First-principles data

Formula & Space group & Functional & Mean Bader basin volume (Y) [Å³] & Mean Bader basin volume (Sc) [Å³] & Mean Bader basin volume (Al) [Å³] & Mean Bader basin volume (O) [Å³] \\
\hline
yttrium scandium aluminum garnet & #230 & r2SCAN & 12.1 & 8.1 & 3.6 & 14.3 \\